First-principles data

W/Ge(100)-p(2×2) (single adatom, clean surface with buckled dimers), including any reaction with the surface
functional: GGA-PBEsol
remark: the same calculation in r2SCAN+rVV10 missed its lab check; may include a change of the surface itself; an atom lies within the surface; it reacts with the surface, and a lower structure may well be missing
adatom binding energy E_b, free-atom reference (positive = bound): 7.65 eV

oxidation of the Zn–Te bond in the ZnTe cluster model Zn(OH)(H2O)2-TeH by Br2 in aqueous solution, 3 further explicit waters, etchant at 1 mol/L, multistep oxidation
functional: PBE0-D3(BJ)/SMD//B3LYP-D4
remark: this method missed its lab check; no saddle was found, so a constrained structure stands in for it; in ωB97M-V/SMD it lies below a neighboring minimum, so is no barrier from that side; includes the metal's uptake of water; the metal may hold too few waters
Gibbs free energy of TS2 (Br–Br bond cleavage) relative to the separated reactants at 25 °C: -96.2 kJ mol⁻¹
free-energy change at 25 °C on going from the isolated reactants to the third transition state (formation of the Te-Br bond): -120.6 kJ mol⁻¹

otherwise clean (110)-oriented InP surface, reaction H2(g) + Cl* → H* + HCl(g) (exchange with a surface group; the molecule's H atom bonds to the surface group's Cl atom, and the rest of the molecule stays on the surface) at a surface In atom, a neighbouring P bears H, 1.47 nm² cell
functional: HSE06-D3(BJ)//r²SCAN+rVV10
remark: not checked against measurements; that state lies past the path's highest saddle
E_ads of the unreacted molecule (negative = bound): -0.16 eV

baddeleyite (ZrO2), Cl_O–Sr_Zr, charge +3, on the O site with 3 Zr at 2.05 to 2.16 Å, atom: O with 1 Cl at 1.71 Å, 2 Zr at 2.17 to 2.39 Å and 1 Sr at 2.36 Å, 1.7 Å from the defect
functional: HSE06 ΔSCF on r²SCAN geometries
remark: such values missed their lab check
O 1s core-level shift relative to the same site in the perfect crystal: 2.54 eV
ΔE_B(O 1s) relative to the perfect-crystal O site average: 2.29 eV

TiSi2 (Cmcm, orthorhombic), vacancy-mediated antimony diffusion, on Si's site, paired with a vacancy of Si, axes a < c < b, rich limits set by the pure elements or spontaneous vacancies, ignoring other compounds
functional: RPBE on r²SCAN geometries
remark: the same calculation in r2SCAN missed its lab check; diffusion in real samples may be far faster
activation energy of diffusion with equilibrium vacancies, Ti-rich: 0.39 eV
activation energy of diffusion with equilibrium vacancies, Si-rich: 1.07 eV

4H-SiC(0001), with one H on each top Si atom, etch step (*C)SiH3 + H(g) → *C• + SiH4(g) (H• breaking the last Si-C back bond, from the Si side; once the site has reacted with 2 H2), 0.98 nm² cell
functional: HSE06-D3(BJ)//r²SCAN+rVV10
remark: this method missed its lab check on barriers; a lower path may exist; may include the relief of strain in an etched pit; on the hexagonally stacked one of this polytype's two terraces; semilocal DFT tends to lower or remove radicals' barriers
reverse barrier height measured from the adsorbed product state: 2.21 eV

amorphous indium gallium zinc oxide with an atomic ratio of In:Ga:Zn = 3:2:1, Ga atom (bonded to 4 O at 1.79 to 1.90 Å), defect-free, quenched sample 4
functional: LAK on r²SCAN geometries
remark: such values missed their lab check; a learned potential made the glass
⁷¹Ga quadrupole coupling C_Q (eQV_zz/h): 22.4 MHz

initially bare Al(110), then modified (added O: 4.4 per nm²), recoil ejection of AlO from the surface, kick along the outward normal to the group AlO as a whole with ligands that it shared with its neighbours, which has 1 Al-Al, 3 Al-O and 1 O-Al bonds to the surface and whose Al lies 0.94 Å below the highest atom, 0.90 nm² cell at 0 K, one trajectory after a recoil of 11.85 eV, the departing fragment being the kicked atoms with any ligands that hung on them, less any that have broken away
functional: r²SCAN molecular dynamics
sum of the atomic-sphere magnetic moments of the departing fragment at 7.54 fs: 0.00 μB
sum of the atomic-sphere magnetic moments of the departing fragment at 16.08 fs: 0.00 μB
sum of the atomic-sphere magnetic moments of the departing fragment at 26.17 fs: 0.13 μB
sum of the atomic-sphere magnetic moments of the departing fragment at 40.06 fs: 0.28 μB
sum of the atomic-sphere magnetic moments of the departing fragment at 62.56 fs: 0.00 μB
sum of the atomic-sphere magnetic moments of the departing fragment at 83.57 fs: 0.00 μB